Simulation summary

crystal & method & remark & result \\
\hline
olivine-type BeAl2O4(101)/cubic Si(100) & r2SCAN+rVV10 & - & work of separation 1.56 J/m²; shortest distance across 1.69 Å; interface dipole -1.48 eV \\
fcc Ag(111)/hexagonal ZnO(11-20) & r2SCAN+rVV10 & this method failed a lab check: work of separation & work of separation 1.10 J/m² \\
α-BiNbO4(010)/cubic Si(110) & r2SCAN+rVV10 & - & work of separation 1.49 J/m²; shortest distance across 1.62 Å; interface dipole -2.79 eV \\
I-42d CdSnP2(110) on Pm-3m UO3(110) & r2SCAN+rVV10 & - & work of separation 1.14 J/m²; shortest distance across 2.14 Å; interface dipole -0.0162 eV \\
tetragonal W2B(001)/tetragonal Mo2B(001) & r2SCAN+rVV10 & - & work of separation 7.11 J/m²; shortest distance across 2.16 Å; contact potential 0.000791 eV \\
I4/mmm Ca4Sb2O(001) on R-3m MgCN2(01-12) & r2SCAN+rVV10 & - & work of separation 0.493 J/m²; shortest distance across 2.54 Å; interface dipole 0.800 eV \\
orthorhombic Zn2SnO4(010) [spinel (110)]/cubic BaSnO3(110) & r2SCAN+rVV10 & - & work of separation 2.19 J/m²; shortest distance across 2.00 Å; interface dipole -0.508 eV \\
Fm-3m Au(110) on Fd-3m Y2Ti2O7(110) & r2SCAN+rVV10 & this method failed a lab check: work of separation & work of separation 0.686 J/m² \\